Calculated properties

crystal; space group; functional; remark; Pugh's ductility index (B/G); speed of sound (longitudinal) [km s⁻¹]; transverse sound velocity [km s⁻¹]; mean acoustic wave velocity [km s⁻¹]; Debye temperature [K]; minimal lattice thermal conductivity (k_min) [W m⁻¹ K⁻¹]
tetragonal Mg-Ni-Zn compound MgNi3Zn4; P4/mmm, no. 123; r²SCAN; metallic, and in good metals electrons carry most of the heat; 2.67; 4.98; 2.49; 2.80; 357; 1.0
rhombohedral Y-Ru-Cu-Zn compound Y4RuCu2Zn; R-3m, no. 166; r²SCAN; metallic, and in good metals electrons carry most of the heat; 2.29; 4.46; 2.34; 2.62; 283; 0.67
triclinic scandium titanium oxide Sc4Ti3O12; P1, no. 1; r²SCAN; -; 2.14; 8.35; 4.48; 5.00; 676; 2.0
hexagonal lanthanum manganese aluminum sulfide La3MnAlS7; P63, no. 173; r²SCAN; -; 2.00; 4.83; 2.65; 2.95; 309; 0.70